DFT results

At the r2SCAN meta-GGA level, SnPbGeCSi8 in P1 shows a mean distance from C to its 4 nearest neighbours of 2.083 Å.
According to r2SCAN meta-GGA, SnCSi6 in Pmm2 has a mean distance from C to its 4 nearest neighbours of 2.025 Å.